Q: What does transition-state theory on ωB97M-V//r²SCAN+rVV10 give for the reaction [C6H5S]* + HfCl4 → Cl* + [C6H5S]HfCl3 at a full inhibitor layer of benzenethiol (bound by PhSH + NH2* → C6H5S* + NH3; 3.4 per nm²), less one molecule per cell, on a-Si3N4 slab terminated by NH2 (4.3 nm⁻²) and NH (4.3 nm⁻²) (1.16 nm² slab cell, gas phase at 10 Pa) (remark: not checked against measurements; an unconfirmed saddle; its edge-sharing tetrahedra may be unusually reactive; one patch of a glass that a learned potential made; the slab has a lower form; with estimated vibrations)?
A: The log10 of the net rate per site in s⁻¹ at 150 °C, for this reaction in the absence of competing ones is -9.6, the log10 of the net rate per site in s⁻¹ at 250 °C, for this reaction in the absence of competing ones is -5.7 and the log10 of the net rate per site in s⁻¹ at 350 °C, for this reaction in the absence of competing ones is -4.9.

Task: estimate the transition-state theory on optB88-vdW//r²SCAN+rVV10 result for the reaction O-H* + Ru(EtCp)(dmpd) → O-Ru(dmpd)* + EtCpH (Ru(EtCp)(dmpd) = (2,4-dimethylpentadienyl)(ethylcyclopentadienyl)ruthenium) on amorphous HfO2 surface bearing 6.7 OH groups per nm² (1.19 nm² slab cell, gas phase at 10 Pa) (remark: r2SCAN+rVV10 missed its lab check on sticking probabilities; crowded by its periodic images; one patch of a glass that a learned potential made; with estimated vibrations).
Answer: log10 of the net rate per site in s⁻¹ at 150 °C, for this reaction in the absence of competing ones -10.5, log10 of the net rate per site in s⁻¹ at 250 °C, for this reaction in the absence of competing ones -6.9, log10 of the net rate per site in s⁻¹ at 350 °C, for this reaction in the absence of competing ones -6.1 and log10 of the net rate per site in s⁻¹ at 450 °C, for this reaction in the absence of competing ones -5.5

Task: estimate the transition-state theory on r²SCAN+rVV10 result for the reaction TiCl4 → TiCl3* + Cl* at a full inhibitor layer of bis(dimethylamino)dimethylsilane (bound by SiMe2(NMe2)2 → SiC6H17N2* + ½ H2; 1.9 per nm²), less one molecule per cell, on clean (0001) surface of ruthenium (1.57 nm² slab cell, gas phase at 10 Pa) (remark: not checked against measurements; the product can fall back, so it assumes a further step that takes 1 s; with estimated vibrations).
Answer: log10 of the net rate per site in s⁻¹ at 150 °C, for this reaction in the absence of competing ones 2.1, log10 of the net rate per site in s⁻¹ at 250 °C, for this reaction in the absence of competing ones 1.9 and log10 of the net rate per site in s⁻¹ at 350 °C, for this reaction in the absence of competing ones 1.7

Q: What does transition-state theory on HSE06-D3(BJ)//r²SCAN+rVV10 give for the reaction [C2H3O2]* + Ru(C6H6)(chd) → [C2H3O2]Ru(C6H6)* + chd (Ru(C6H6)(chd) = (benzene)(1,3-cyclohexadiene)ruthenium) at a full inhibitor layer of acetic acid (bound by AcOH + OH* → C2H3O2* + H2O; 3.4 per nm²) on amorphous SiO2 surface bearing 4.1 OH groups per nm² (1.45 nm² slab cell, gas phase at 10 Pa) (remark: not checked against measurements; from a constrained structure, not a true saddle; one patch of a glass that a learned potential made; the products lie above the transition state; the slab has a lower form; with estimated vibrations)?
A: The log10 of the net rate per site in s⁻¹ at 150 °C, for this reaction in the absence of competing ones is -30.8, the log10 of the net rate per site in s⁻¹ at 250 °C, for this reaction in the absence of competing ones is -25.2 and the log10 of the net rate per site in s⁻¹ at 350 °C, for this reaction in the absence of competing ones is -21.4.

Q: What does transition-state theory on rev-vdW-DF2//r²SCAN+rVV10 give for the reaction [C2H3O2]* + HfCl4 → Cl* + [C2H3O2]HfCl3* at a full inhibitor layer of acetic acid (bound by AcOH → C2H3O2* + ½ H2; 7.4 per nm²), less one molecule per cell, on clean (110) surface of tungsten (1.48 nm² slab cell, gas phase at 10 Pa) (remark: not checked against measurements; the product can fall back, so it assumes a further step that takes 1 s; with estimated vibrations)?
A: The log10 of the net rate per site in s⁻¹ at 150 °C, for this reaction in the absence of competing ones is -24.1, the log10 of the net rate per site in s⁻¹ at 250 °C, for this reaction in the absence of competing ones is -22.2 and the log10 of the net rate per site in s⁻¹ at 350 °C, for this reaction in the absence of competing ones is -20.8.

Task: estimate the transition-state theory on HSE06-D3(BJ)//r²SCAN+rVV10 result for the reaction [C6H5N]H* + Mo(NtBu)2(NMe2)2 → [C6H5N]Mo(NtBu)2(NMe2)* + HNMe2 (Mo(NtBu)2(NMe2)2 = bis(tert-butylimido)bis(dimethylamido)molybdenum) at a full inhibitor layer of aniline (bound by aniline + OH* → C6H6N* + H2O; 4.5 per nm²), less one molecule per cell, on amorphous Al2O3 surface bearing 7.2 OH groups per nm² (1.11 nm² slab cell, gas phase at 10 Pa) (remark: not checked against measurements; crowded by its periodic images; one patch of a glass that a learned potential made; the slab has a lower form; with estimated vibrations).
Answer: log10 of the net rate per site in s⁻¹ at 150 °C, for this reaction in the absence of competing ones -28.9, log10 of the net rate per site in s⁻¹ at 250 °C, for this reaction in the absence of competing ones -24.5 and log10 of the net rate per site in s⁻¹ at 350 °C, for this reaction in the absence of competing ones -21.4